DFT results

| compound | symmetry | case | theory | result |
|---|---|---|---|---|
| Ti₄RhAg | - | thin film exposing the (110) face, thickness ≈ 8 Å, Cu substituted for the outermost Rh | PBEsol | mean nearest-neighbour distance 2.650 Å; thickness between the outermost atoms 6.296 Å; distance from a substituent to the closest unsubstituted atom of the slab 2.565 Å |
| WAu | Pm3̄m, cubic | (110) slab, 13.6 Å thick | r2SCAN | mean nearest-neighbour distance 2.746 Å; slab thickness between the outermost nuclei 12.34 Å; minimum atomic pair distance r_min 2.727 Å |
| IrPt₃ | Pm3̄m, cubic | (111) slab, 13.5 Å thick | r2SCAN | mean nearest-neighbour distance 2.737 Å; slab thickness between the outermost nuclei 11.34 Å; minimum atomic pair distance r_min 2.700 Å |
| YbMgSn | P6̄2m, hexagonal | (101̄0) slab, 6.5 Å thick | r2SCAN | mean nearest-neighbour distance 2.972 Å; slab thickness between the outermost nuclei 5.454 Å; minimum atomic pair distance r_min 2.854 Å |
| CaPt₃P | I4mm, tetragonal | (100) slab, 4.0 Å thick | r2SCAN | mean nearest-neighbour distance 2.372 Å; slab thickness between the outermost nuclei 3.794 Å; minimum atomic pair distance r_min 2.226 Å |
| YAlCO | R3̄m, rhombohedral | (112̄0) slab, 6.9 Å thick | HSE06 | mean nearest-neighbour distance 1.962 Å; slab thickness between the outermost nuclei 5.202 Å; minimum atomic pair distance r_min 1.743 Å |
| Mg₂BrI₃ | Pm, monoclinic | nanosheet, 1-layer slab | HSE06+D3 | mean nearest-neighbour distance 2.807 Å; thickness between the outermost atoms 3.404 Å; lattice parameter a 4.086 Å; b-axis length 7.052 Å |
| L10 AuCu | - | (101) slab, 6.6 Å thick | r2SCAN | mean nearest-neighbour distance 2.662 Å; slab thickness between the outermost nuclei 4.496 Å; minimum atomic pair distance r_min 2.652 Å |
| NbRuGe | P6̄m2, hexagonal | (112̄0) slab, 10.6 Å thick | r2SCAN | mean nearest-neighbour distance 2.559 Å; slab thickness between the outermost nuclei 8.982 Å; minimum atomic pair distance r_min 2.409 Å |
| Sc₂In₃GaN₆ | C2/m, monoclinic | (100) slab, 14.4 Å thick | r2SCAN | mean nearest-neighbour distance 2.144 Å; slab thickness between the outermost nuclei 12.91 Å; minimum atomic pair distance r_min 1.956 Å |
| ScRu₄Sn₆ | I4̄2m, tetragonal | (100) slab, 10.2 Å thick | r2SCAN | mean nearest-neighbour distance 2.625 Å; slab thickness between the outermost nuclei 9.053 Å; minimum atomic pair distance r_min 2.393 Å |
| CaPdAs₂ | Cmcm, orthorhombic | (001) slab, 4.6 Å thick | r2SCAN | mean nearest-neighbour distance 2.615 Å; slab thickness between the outermost nuclei 2.696 Å; minimum atomic pair distance r_min 2.429 Å |
| BiSbSeTe₂ | R3m, rhombohedral | nanosheet, 1-layer slab | rev-vdW-DF2 | mean nearest-neighbour distance 2.993 Å; thickness between the outermost atoms 7.395 Å; lattice parameter a 4.255 Å |
| NiCu₂Si | I4̄m2, tetragonal | (100) slab, 7.2 Å thick | r2SCAN | mean nearest-neighbour distance 2.367 Å; slab thickness between the outermost nuclei 5.445 Å; minimum atomic pair distance r_min 2.287 Å |
| Au₅In₂Sb₂ | P3̄m1, trigonal | (101̄0) slab, 14.2 Å thick | r2SCAN | mean nearest-neighbour distance 2.792 Å; slab thickness between the outermost nuclei 12.78 Å; minimum atomic pair distance r_min 2.739 Å |
| HfTiSi | P4/nmm | (100) surface, 11.2 Å film | r2SCAN | mean nearest-neighbour distance 2.656 Å; slab thickness between the outermost nuclei 9.579 Å; minimum atomic pair distance r_min 2.614 Å |
| HfPo | P63/mmc | (10-10) surface, 6.4 Å film | r2SCAN | mean nearest-neighbour distance 3.016 Å; slab thickness between the outermost nuclei 5.504 Å; minimum atomic pair distance r_min 3.005 Å |
| MnNi2 | - | (001) film, about 11 Å thick ({100} on the underlying cubic axes), with Fe for the outermost Mn | PBEsol | mean nearest-neighbour distance 2.438 Å; thickness between the outermost atoms 8.862 Å; distance from a substituent to the closest unsubstituted atom of the slab 2.443 Å |
| BiGaSe₃ | P2₁/m, monoclinic | (010) slab, 11.7 Å thick | PBEsol | mean nearest-neighbour distance 2.525 Å; slab thickness between the outermost nuclei 10.80 Å; minimum atomic pair distance r_min 2.371 Å |
| Co2Pt | I41/amd | (001) surface, 5.5 Å film | PBEsol | mean nearest-neighbour distance 2.484 Å; slab thickness between the outermost nuclei 3.554 Å; minimum atomic pair distance r_min 2.454 Å |
| Ba₃Ag₅ | - | thin film exposing the (110) face, thickness ≈ 9 Å, La substituted for the outermost Ba | PBEsol | mean nearest-neighbour distance 2.912 Å; thickness between the outermost atoms 6.874 Å; distance from a substituent to the closest unsubstituted atom of the slab 2.973 Å |
| Al₂PAs | R3̄m, rhombohedral | (112̄0) slab, 5.4 Å thick | r2SCAN | mean nearest-neighbour distance 2.454 Å; slab thickness between the outermost nuclei 4.488 Å; minimum atomic pair distance r_min 2.339 Å |
| ScTi₃In₃ | P6₃/m, hexagonal | (0001) slab, 7.0 Å thick | r2SCAN | mean nearest-neighbour distance 2.881 Å; slab thickness between the outermost nuclei 5.073 Å; minimum atomic pair distance r_min 2.808 Å |
| Ti5Ta | P-62m | (10-10) surface, 8.7 Å film | PBEsol | mean nearest-neighbour distance 2.719 Å; slab thickness between the outermost nuclei 7.067 Å; minimum atomic pair distance r_min 2.710 Å |